Calculated properties

* In$_2$ScNaCl$_6$ in R3, Mg incorporated on the In sublattice (MgIn) (site 2 of 2), on 1 of 8 sublattice sites: PBEsol substitution energy -0.5 eV
* Sc2Pd3Sn2 in R3m, (11-20) surface, 6.8 Å film: PBEsol surface energy 1.3 J/m2
* MgSnN2 in I-42d, (110) surface, 5.1 Å film: HSE06 electron affinity 3.9 eV
* Al$_4$In$_2$P$_3$Sb$_3$ in P3m1, Cd incorporated on the In sublattice (CdIn) (next to 3 P and 1 Sb), on 1 of 8 sublattice sites: r2SCAN0 (remark: doubtful) net spin moment of the cell 0.000 μB, largest spin moment on one atom 0.000 μB
* ZrTiSe3Te in Pm, neutral Te-on-Ti antisite (next to 6 Se), 24-atom cell, from the pure elements: rVV10 formation energy 3.6 eV
* infinite-layer NiLaO$_2$, C incorporated on the O sublattice (CO), on 1 of 16 sublattice sites: PBEsol (remark: doubtful) substitution energy 5.6 eV
* (110) ZnSr$_2$Ba surface in P4/mmm, 5.6 Å thick layer: MACE-MPA-0 (machine-learned potential) surface energy 0.3 J/m2
* Ti4Nb3 in I4/mmm: MACE-MPA-0 (machine-learned potential) (remark: doubtful: it relaxed to a cell whose proportions differ from the given one's by over 8%) shear modulus (Hill average) 20.73 GPa, Young's modulus (Hill average) 58.06 GPa, elastic constant C11 126.2 GPa, elastic constant C12 94.82 GPa, elastic constant C13 80.09 GPa, elastic constant C33 118.2 GPa
* ordered Ge$_{0.375}$Sn$_{0.375}$Si$_{0.25}$ in Cm: rSCAN mean electron effective mass 0.12 m_e
* Hf4Zr3N7 in C2/m, neutral Hf vacancy (site 2 of 2), 42-atom cell: r2SCAN density of states within about 0.4 eV of the Fermi level 0.270 states/eV per atom
* (100) NiTi$_2$P surface in P2$_1$/m, 9.1 Å thick layer: PBEsol density of states within about 0.2 eV of the Fermi level 1.125 states/eV per atom
* Pd$_3$Te$_4$ in C2/m: PBEsol formation energy -0.4 eV/atom